Calculated properties

| Crystal | Space group | System | Functional | Remark | Result |
|---|---|---|---|---|---|
| Fe₂Co₃PtNi₆ | Pm | (010) in-plane biaxial strain of +2%, no out-of-plane cell relaxation | DFT-PBEsol | - | magnetic moment per atom 1.21 μB/atom |
| CdSn₂CuO₄ | P4mm | at 1 GPa | optB88-vdW | - | mean atomic volume 16.2 Å³/atom |
| Na₃CrO₃ | P2₁3 | - | DFT-r2SCAN | - | magnetic moment per atom 0.43 μB/atom |
| ordered Mg₀.₅Zn₀.₅O | Pmn2₁ | (001) biaxial strain, ε = +1% | rigid-ion Morse (force field) | - | mean atomic volume 11.9 Å³/atom |
| ordered PbSe₀.₅Te₀.₅ | R3̄m | (0001) biaxial strain, ε = +1% | GFN1-xTB (tight binding) | - | mean atomic volume 28.1 Å³/atom |
| InAl2As2Sb | Imm2 | -1% uniaxial strain along [001] | DFT-PBEsol | - | mean atomic volume 26.4 Å³/atom |
| ScB₇N₈ | P6̄m2 | - | r2SCAN+rVV10 | - | DOS within ~0.4 eV of E_F 0.086 states/eV per atom |
| VSe₂ | - | 2D form | DFT-r2SCAN | - | WF 5.15 eV |
| CaPbHfTiO6 | Pm | - | DFT-r2SCAN | doubtful: the cell's symmetry or starting geometry may have kept it from a lower structure | mean atomic volume 13.1 Å³/atom |
| PtReSe₄ | P3m1 | at 0.5 GPa | rev-vdW-DF2 | - | mean atomic volume 21.3 Å³/atom |
| ordered GaTe₀.₅Se₀.₅ | P3m1 | uniaxially strained by -0.8% along [112̄0] | PBE+D3(BJ) | - | strain energy per atom 0.453 meV atom⁻¹; uniaxial stress (tension positive) -0.596 GPa |
| Mg₃NCl₃ | Pm3̄m | - | DFT-r2SCAN | - | electron effective mass 0.27 m_e |
| Co2P | Fm-3m | - | DFT-r2SCAN | - | DOS within ~0.2 eV of E_F 0.453 states/eV per atom; Fermi velocity averaged over the Fermi surface 5.592 10⁵ m/s |
| CoCu | P6̄m2 | (112̄0) biaxial strain, ε = -0.8% | SevenNet-l3i5 (machine-learned potential) | - | mean atomic volume 11.3 Å³/atom |
| AlCl₃ | C2/m | - | PBE+D3 | - | hole eff. mass (directional harmonic avg.) 1.589 m_e |
| ordered CdS₀.₅Se₀.₂₅Te₀.₂₅ | R3m | (0001) biaxial strain, ε = +1% | DFT-PBEsol | - | strain energy per atom 1.248 meV atom⁻¹; average in-plane stress (tensile positive) 0.859 GPa |